At the DFT (r2SCAN) level, Rh2InTe in P21/c shows a V$_{zz}$ at the In nucleus of -7.67 ×10²¹ V/m², an asymmetry parameter of the electric field gradient at In of 0.97, an In quadrupolar coupling constant C$_{Q}$ (absolute value) of 143 MHz, a highest NQR transition frequency for In of 22.0 MHz, a V$_{zz}$ at the Te nucleus of -10.8 ×10²¹ V/m² and an asymmetry parameter of the electric field gradient at Te of 0.34.
At the DFT (r2SCAN) level, CaLa$_{2}$RhO$_{6}$ in No. 14 shows a V$_{zz}$ at the Ca nucleus of -0.81 ×10²¹ V/m², an asymmetry parameter of the electric field gradient at Ca of 0.71, a Ca quadrupolar coupling constant C$_{Q}$ (absolute value) of 0.801 MHz, a highest NQR transition frequency for Ca of 0.163 MHz, a V$_{zz}$ at the La nucleus of -12.0 ×10²¹ V/m² and an asymmetry parameter of the electric field gradient at La of 0.26.